Computed values

Compound  Case  Functional  Remark  ETS (relative to separated reactants) [eV]
amorphous SiO2 surface with 4.1 fluorine atoms per square nanometer  etch step (*O)2SiF2 + HF(g) + NH3(g) → (*O)SiF3 + *OH + NH3(g) (HF breaking the Si-O back bond, with NH3 as the proton's relay), 1.45 nm² slab cell, reaction at the Si with starting bonds of 1.56 and 1.58 Å to F and 1.60 and 1.61 Å to O, of which the 1.61 Å one is cleaved  HSE06-D3(BJ)//r2SCAN+rVV10  r2SCAN+rVV10 missed its lab check on barriers; a barrierless path may exist; a higher saddle may lie on the way; one patch of a glass that a learned potential made; one site of one small amorphous model; the saddle covers only a later part of the step; the surface is metastable, as it has a lower form  -0.97